## C2H6 on Al-terminated D0₂₃-ZrAl3(110)
detailed balance with unit sticking on optB88-vdW//rev-vdW-DF2 results
remark: the same calculation in rev-vdW-DF2 missed its lab check on binding energies
lg(k_des/s⁻¹) at T = 200 °C: 11.3
lg(k_des/s⁻¹) at T = 300 °C: 11.6
lg(k_des/s⁻¹) at T = 400 °C: 11.7

## reaction Sc(MeCp)3* → Sc(cyclo[C(CH2)CHCHCHCH])(MeCp)2* + H* on Sc/Si-terminated ScSi(010) (axes c < a < b)
harmonic transition-state theory on RPBE//rev-vdW-DF2 results
remark: an adsorbate's ring lies on the surface, and has nearly left its metal
log10 of the site-normalized backward rate constant in s⁻¹ at unit coverages, 300 °C: -0.3

## gas-phase conversion of Hf(CH3O)3(NH2) to Hf(CH3O)2(NH2)2 via protonolysis by NH3 with release of CH3OH
transition-state theory with Eckart tunneling on PW6B95-D3(BJ)//ωB97X-D3(BJ) results
remark: the same calculation in ωB97M-V missed its lab check on rates
log10 of the bimolecular rate constant in cm³/(molecule·s) at 100 °C (high-pressure limit): -19.8
log10 of the bimolecular rate constant in cm³/(molecule·s) at 200 °C (high-pressure limit): -18.5
log10 of the bimolecular rate constant in cm³/(molecule·s) at 300 °C (high-pressure limit): -17.6
log10 of the bimolecular rate constant in cm³/(molecule·s) at 400 °C (high-pressure limit): -17.0

## α-Al2O3, Hf–Mg complex (Hf(Al)–Mg(Al)), charge -1, spin 1/2, about C3 symmetry, nucleus: Al with 6 O at 1.86 to 1.99 Å, 3.73 Å from the atom with the most spin
HSE06 hybrid DFT results
remark: the isotropic part lacks core polarization
²⁷Al Fermi contact coupling A_iso: 1.32 MHz
b(²⁷Al) = (A∥ − A_iso)/2: 1.16 MHz

## Hf(NMe2)4 adsorbed on hydroxylated monoclinic ZrO2(001), with 7.5 bridging OH per nm², coverage 0.93 per nm², intact
rev-vdW-DF2//r2SCAN+rVV10 results
remark: not checked against measurements; at best metastable, as a reacted form is lower in r2SCAN+rVV10
ΔE_ads (negative means binding): -1.67 eV

## AlP:C (F-43m, N_C = 3.8×10²⁰ cm⁻³, 1.56% of Al sites), periodic dopants in the neutral charge state, lattice vectors of the r2SCAN-relaxed undoped host, spin-orbit effects omitted
r2SCAN meta-GGA results
remark: not checked against measurements; one dopant per cell can't show mixed charge states
number of mobile carriers per dopant in the bands of the host: 0.00

## one hydrogen atom on suspended defect-free monolayer 1H-WS2, at its landing spot on the sheet
r2SCAN+rVV10 results
harmonic frequency of the adsorbate's highest mode (frozen substrate): 1926 cm-1
guest harmonic frequency ω (mode 2 in descending order, sheet held rigid): 664 cm-1
3rd highest harmonic vibrational frequency of the guest (sheet fixed): 598 cm-1

## Q³ α-cristobalite SiO2(101) surface (4.9 SiOH nm⁻²), band of the B-O stretch of O bonded to B and Si (mixed with the B-O stretch of O bonded to B and Hf; one mode per cell) at the reacting site after the step B-O-H* + HfCl4 → B-O-HfCl3* + HCl (earlier: BCl3 binds at O-H and loses Cl as HCl, then H2O replaces the grafted group's Cl with OH, releasing HCl (twice)), 1.6 nm² supercell
DFT (PBEsol) results
remark: not checked against measurements; the product may have lower forms; rough, from few k-points
sum of the two in-plane components of the infrared intensity per cell: 690 km/mol

## Si interstitial defect near the interface between SiO2 and the underlying Si3N4, 6.6 Å into the amorphous Si3N4 from interface 2, bonded to 4 N at charge +4, bonded to 1 H + 2 N + 1 Si at charge -2, Fermi level at the VBM of amorphous Si3N4, against Si
HSE06 hybrid DFT results
remark: one site in one model; includes a wider rearrangement of the stack; its rebonding leaves an atom further out short of a bond; the defect moves or rebonds away from this site; not converged with the cell's size; not checked against measurements
defect formation energy E_f for q = +4: -5.41 eV

## β-Si3N4(0001) slab with 6.0 NH2 and 6.0 NH surface sites per nm², reaction N-Si(SiCl3)Cl2* + NH2 → N-Si(SiCl3)Cl(NH2)* + Cl (ligand's substitution by a radical; following N-H* + Si2Cl6 → N-Si(SiCl3)Cl2* + HCl; the grafted Si is bonded to one NH of the surface; SiCl3 = trichlorosilyl), 1.50 nm² surface cell
r2SCAN+rVV10 results
remark: not checked against measurements; a barrierless path may exist; a state is metallic, and so sensitive to the k-mesh
reverse activation energy relative to the adsorbed products: 1.54 eV
maximum rise in energy from any state to a later one on the full reaction and desorption profile: 1.46 eV

## gaseous PtF5, name: platinum pentafluoride
CCSD(T)//ωB97X-D3(BJ) results
remark: not checked against measurements
adiabatic IP: 13.17 eV
EA_vert: 5.61 eV
adiabatic electron affinity Eea: 5.89 eV
vertical detachment energy (VDE) of the anion: 6.14 eV

## O vacancy with 2 H atoms added near the interface between HfO2 and Ge(001), 0.4 Å from the upper (001) face of Ge, interface 1, into amorphous HfO2
HSE06 hybrid DFT results
remark: one site in one model; a nearby site is lower; a lower state of another sort isn't counted; includes a wider rearrangement of the stack; a lower structure may be missing; a broken-symmetry spin state; the passivant doesn't stay bonded at the defect; not checked against measurements
Eb relative to 2 free H atoms (positive if bound), at fixed charge q = +2: 7.04 eV

## hydroxylated m-HfO2(-111) with 2.3 terminal OH, 2.3 bridging OH and 2.3 H2O per nm², F atom (bonded to Mo, and to Hf of the surface; accepting an H bond from O; F-Mo 2.12 Å, F-surface Hf 2.16 Å; one of 2 alike) of intact adsorbed MoF6, areal coverage of 0.76 per square nanometer
PBEsol ΔSCF on r2SCAN+rVV10 geometries results
remark: its lab check passed, but had no case like this; a bond of the surface opens
F 1s core ionization energy (relative to the vacuum level of the surface with no adsorbate, calibrated using one experimental peak): 689.55 eV

## (111) face of bare rhodium, ordered monolayer of the amine C6H7N (R-NH2 → RNH2*, R = phenyl), coverage 3.22 molecules nm⁻², 1 per surface cell
BEEF-vdW on rev-vdW-DF2 geometries results
remark: not checked against measurements
reaction energy per molecule relative to the uncoated surface and gas-phase molecules (negative = favorable): -0.84 eV
bare-surface work function Φ0: 5.37 eV

## amorphous In-Ga-Zn oxide (In:Ga:Zn = 10:1:1), O atom (neighbours Ga at 1.98 Å (which has 4 O), In at 2.10 Å (5 O), Zn at 2.11 Å (4 O); 2.47 Å from the defect) at an O vacancy holding one H (charge +1; as H on metal; the missing O was bonded to 1 In, 1 Ga and 1 Zn; nearest metals Ga at 1.8 Å, Zn at 2.0 Å, In at 2.2 Å, In at 3.3 Å and In at 3.7 Å)
LAK on r2SCAN geometries results
remark: such values missed their lab check; a learned potential made the glass; the structure isn't a minimum in HSE06
¹⁷O quadrupolar coupling constant C_Q: -3.83 MHz
asymmetry ηQ of the quadrupole coupling tensor: 0.68

## C-type Y2O3, Y-site Co, Y site surrounded by 6 O atoms averaging 2.28 Å away, m_tot(q = +2) = 6 μB, m_tot(q = +1) = 5 μB, q = +1 not in its ground-state configuration
DD-r2SCAN results
remark: the same atoms are lower as another defect; the spin is unsure; a lower electronic state was found; such values missed their lab check
emission linewidth at 0 K for electron capture by the +2 charge state: 0.56 eV

## AsH3 on the fluorinated anatase TiO2(101) surface, terminal F 5.2 nm⁻², bridging F 5.2 nm⁻², adsorbed as the whole molecule, 0.86 per square nanometre
ωB97M-V//r2SCAN+rVV10 results
remark: not checked against measurements
ΔE_ads (negative means binding): -0.23 eV

## bixbyite In2O3, Mg–Ti complex (Mg(In)–Ti(In)), charge +1, spin 1/2, on the In site with 6 O at a mean 2.18 Å and the In site with 6 O at a mean 2.19 Å, about C1 symmetry, nucleus: In with 5 O at 2.10 to 2.20 Å, 2.63 Å from the atom with the most spin
HSE06 hybrid DFT results
remark: a lower, rearranged state exists; the isotropic part lacks core polarization
indium-115 isotropic HFC constant: -125 MHz
axial hyperfine parameter b for indium-115 (with A∥ = a + 2b): 1.14 MHz

## borosilicate glass with four B to 15 Si (modelled as Si30B8O72), reaction B-O + HCl → B-Cl + H-O of one molecule with one B-O bond, at one 1.36 Å bond picked as typical, with the attacked B bonded to 3 O, and the leaving O to 1 B and 1 Si at an angle of 149° to the bond, with the molecule beside it, before it reacts
r2SCAN+rVV10 results
remark: the glass is a bond-switching model
leaving-group distance d(B–O_lg) at the attacked B: 1.36 Å
B(attacked)–Cl(molecule) distance: 3.30 Å
internuclear distance r from the transferred H to the Cl of the attacking molecule: 1.29 Å
d(O_leaving–H_transferred): 3.80 Å

## Si–O bond cleavage in Si(OH)3-OSiH3 (a cluster model of SiO2) by H3PO4 in aqueous solution, 6 extra explicit H2O, [etchant] = 1 M, associative alternative to the lowest pathway found
LC-ωPBE-D3(BJ)/SMD//B3LYP-D4 results
remark: this method missed its lab check
ΔG‡(25 °C, largest rise from reactants or any earlier minimum): 73.1 kJ mol⁻¹

## SiH4 adsorbed on Si-terminated NiSi2(111) precovered with 15.6 Ni per nm², 1.15 nm² cell
rev-vdW-DF2 results
remark: this method missed its lab check on clean surfaces
binding energy to the surface (negative if bound): -1.58 eV

## transition state of the gas-phase protolysis W((CH3)3CN)2(N(CH3)2)2 + CH3OH → W((CH3)3CN)2(N(CH3)2)(CH3O) + HN(CH3)2, singlet PES
ωB97X-D3(BJ) results
r(H–N) for the bond being formed: 1.40 Å
MBO of the forming H–N bond: 0.33

## ordered Hf0.5Zr0.5O2 (space group Pc), Hf-site Ge, μ_tot(q = +1) = 1 μB, μ_tot(q = 0) = 0 μB
DD-r2SCAN + one-dimensional multiphonon theory with HSE06 coupling results
remark: the host also self-traps holes; from an extrapolated curve; near or past the s-wave limit, so it only shows fast capture; such values missed their lab check badly, and real capture can be far faster
σp (direct multiphonon, 300 K, q = 0): 2.6e-14 cm²

## TiSi2 (space group Cmcm), Ti-site Mo, chemical potentials bounded by the elemental phases or spontaneous vacancy formation, competing compounds not considered
r2SCAN meta-GGA results
remark: not checked against measurements
solution energy of Mo under Ti-rich conditions, relative to bulk Mo: 1.08 eV
solution energy of Mo under Si-rich conditions, relative to bulk Mo: -0.33 eV